## tetragonal Hf5Te4(110) grown on cubic BP(110)
r²SCAN+rVV10 results
shortest nearest-neighbor distance across the interface: 2.35 angstrom
interfacial dipole: -1.93 eV

## 2D heterostructure SnSe2/GaSe
r²SCAN+rVV10 with HSE06 band edges results
CBM of SnSe2 relative to GaSe: -1.67 eV